Simulation summary

We ran DFT (r2SCAN) on the Mg-Pd-Sn compound Mg₅Pd₄Sn (space group P4/mmm) and found that its formation energy is -0.61 eV/atom. We ran DFT (PBEsol) on niobium tungsten chromium carbide (Nb₂WCrC₂) (space group P4mm) and found that its formation energy is -0.42 eV/atom.